Calculated properties

Compound & Space group & Functional & Result \\
\hline
YSc₂Zr₂ & P4/mbm & DFT-r2SCAN & electrons per atom (filled shells, Y 4d) 2.0; band centre from the Fermi level (filled shells, Y 4d) -1.28 eV; electrons per atom (filled shells, Sc 3d) 1.8; band centre from the Fermi level (filled shells, Sc 3d) -1.18 eV; electrons per atom (filled shells, Zr 4d) 3.3; band centre from the Fermi level (filled shells, Zr 4d) -1.26 eV \\
Er2Zn(SO4)2(TeO3)2 & P-1 & DFT-r2SCAN & bulk over shear modulus 1.60; longitudinal sound speed 4.20 km/s; transverse sound speed 2.45 km/s; mean sound speed 2.72 km/s; Debye temperature 341 K; minimum lattice thermal conductivity 0.90 W/(m K) \\